Calculated properties

When the Tc_Al defect in aluminum nitride (charge -2, spin 2, about Cs symmetry, nucleus: Al with 4 N at 1.82 to 1.91 Å, 3.01 Å from the atom with the most spin, mean of 2 alike) is calculated with HSE (remark: the isotropic part lacks core polarization), the smallest-magnitude principal value of the ²⁷Al hyperfine tensor is 2.47 MHz, the intermediate-magnitude principal component of A(²⁷Al) is 3.38 MHz and the largest-magnitude principal value of the ²⁷Al hyperfine tensor is 4.32 MHz.